* reduced-density amorphous InGaZnO4 (ρ = 5.53 g cm⁻³), O atom (bonded to 1 In and 2 Ga at 1.82 to 2.20 Å), defect-free, quenched sample 1: r2SCAN with semicore states (remark: such values missed their lab check; a learned potential made the glass) ¹⁷O quadrupolar coupling constant C_Q 6.35 MHz
* amorphous indium gallium zinc oxide with an atomic ratio of In:Ga:Zn = 1:3:2, O atom (bonded to 2 Ga and 1 Zn at 1.83 to 2.21 Å), defect-free, quenched sample 2: HSE06 on r2SCAN geometries (remark: such values missed their lab check; a learned potential made the glass) ¹⁷O quadrupolar coupling constant C_Q 4.60 MHz
* amorphous indium gallium zinc oxide with an atomic ratio of In:Ga:Zn = 4:1:1, O atom (bonded to 1 In, 1 Ga and 2 Zn; 2.82 Å from the defect) at an O vacancy holding one H (charge -1; as H on metal; the missing O was bonded to 2 In, 1 Ga and 1 Zn; nearest metals Zn at 1.8 Å, In at 1.8 Å, Zn at 2.5 Å, In at 2.7 Å and In at 3.5 Å): r2SCAN meta-GGA (remark: such values missed their lab check; a learned potential made the glass; it may ionize in a larger cell; metals trap two of the electrons, and in HSE06 such forms are almost never as stable as charge +1) ¹⁷O quadrupolar coupling constant C_Q 3.52 MHz, EFG asymmetry parameter η 0.16
* amorphous In-Ga-Zn oxide (In:Ga:Zn = 3:1:2), O atom (bonded to 3 Ga; 2.87 Å from the defect) at an O vacancy holding two H (charge 0; as two H on metals; the missing O was bonded to 2 In and 1 Ga; nearest metals Ga at 1.8 Å, In at 2.1 Å, In at 2.4 Å, Ga at 3.4 Å and Zn at 3.5 Å): LAK on r2SCAN geometries (remark: such values missed their lab check; a learned potential made the glass) ¹⁷O quadrupolar coupling constant C_Q 5.70 MHz